{"compound": "Mo₃ReS₆Se₂", "space_group": "#156", "method": "vdW-DF", "remark": "doubtful: it includes the strain energy of another functional's geometry", "formation energy per atom [eV/atom]": -0.65}
{"compound": "Ba₂NbS₆Sb", "space_group": "#164", "method": "PET-MAD-S 1.6 (machine-learned potential)", "remark": "without LO-TO splitting", "maximum zone-center phonon frequency (no LO-TO splitting) [cm^-1]": 362}